Simulation summary

## Te(SiMe3)2 adsorbed on α-cristobalite SiO2(101) with 4.9 single silanols per nm², coverage 0.61 per nm², intact
ωB97M-V//r2SCAN+rVV10 results
remark: the same calculation in r2SCAN+rVV10 missed its lab check
adsorbate binding energy Eb (more negative = stronger binding): -0.91 eV

## SiMe3(OMe) adsorbed on fluorinated monoclinic HfO2(-111), with 18.3 F per nm², intact molecule, surface coverage 0.76 nm^-2
RPA@PBEsol//r2SCAN+rVV10 results
remark: not checked against measurements; the surface is metastable, as it has a lower form; a bond of the surface opens
adsorbate binding energy Eb (more negative = stronger binding): -1.15 eV

## N₂(ads) on Si-terminated MoSi₂(112), tetragonal phase
rev-vdW-DF2 results
remark: this method missed its lab check
adsorption energy ΔE_ads (exothermic negative): -0.12 eV
E_f (vs. NH₃(g), H₂(g)): 1.56 eV

## EtI adsorbed on β-Si3N4(0001) with 6.0 NH2 and 6.0 NH per nm², intact molecule, surface coverage 0.67 nm^-2
ωB97M-V//r2SCAN+rVV10 results
remark: not checked against measurements
adsorbate binding energy Eb (more negative = stronger binding): -0.50 eV

## HNEt2 adsorbed on bare anatase TiO2(101), intact molecule, surface coverage 0.86 nm^-2
HSE06-D3//r2SCAN+rVV10 results
adsorbate binding energy Eb (more negative = stronger binding): -1.57 eV

## butanal adsorbed on TiN(111), with a full layer of NH in the places of the next N, intact molecule, surface coverage 1.08 nm^-2
vdW-DF2 results
remark: not checked against measurements; an idealized termination
adsorbate binding energy Eb (more negative = stronger binding): -0.46 eV

## RuCp2 adsorbed on bare GaAs(110), intact molecule, surface coverage 0.74 nm^-2
RPBE-D3//r2SCAN+rVV10 results
remark: the same calculation in r2SCAN+rVV10 missed its lab check
adsorbate binding energy Eb (more negative = stronger binding): -0.55 eV

## HNEt2 adsorbed on amorphous Al2O3 with 7.2 OH per nm², intact molecule, surface coverage 0.90 nm^-2
rev-vdW-DF2//r2SCAN+rVV10 results
remark: not checked against measurements; one small patch, and a learned potential made the glass; the surface is metastable, as it has a lower form
adsorbate binding energy Eb (more negative = stronger binding): -1.33 eV

## HI adsorbed on bare Si(100), with buckled dimers (p(2×2)), coverage 0.85 per nm², intact
RPBE-D3//r2SCAN+rVV10 results
remark: the same calculation in r2SCAN+rVV10 missed its lab check; at best metastable, as a reacted form is lower in r2SCAN+rVV10
adsorbate binding energy Eb (more negative = stronger binding): -0.25 eV

## cyclo-[C(CH₂CH₃)(SiH₃)CHCHCHCH] on Si-terminated NiSi₂(111)
rev-vdW-DF2 results
remark: this method missed its lab check
adsorption energy ΔE_ads (exothermic negative): -0.87 eV
energy of formation from CH₄(g), SiH₄(g) and H₂(g): 6.35 eV

## IrI3 adsorbed on Si-terminated IrSi(011) (axes b < a < c)
optB88-vdW//rev-vdW-DF2 results
remark: the same calculation in rev-vdW-DF2 missed its lab check
adsorption energy ΔE_ads (exothermic negative): -5.15 eV
E_f [reference phases: Ir(s), HI(g), H₂(g)]: -3.42 eV

## trisilylamine adsorbed on Si0.5Ge0.5(100), with OH on each dimer's Si and H on its Ge, on alternate sides of the row, coverage 0.82 per nm², intact
HSE06-D3//r2SCAN+rVV10 results
remark: not checked against measurements; one random arrangement of the alloy
adsorbate binding energy Eb (more negative = stronger binding): -0.79 eV